Computed values

WMoS3Se (space group C2/m) by HSEsol → theoretical E_gap 1.30 eV
orthorhombic CoMo2Rh5 (space group Amm2) by hybrid DFT (HSE06) → theoretical E_gap 0.00 eV
tetragonal RuSc2Sn (110) surface (space group P4/mmm), 6.8 Å film by vdW-DF-cx → theoretical E_gap 0.00 eV
tetragonal MoTi5Zn4 (110) surface (space group P4/mmm), 6.7 Å film by hybrid DFT (HSE06) → theoretical E_gap 0.00 eV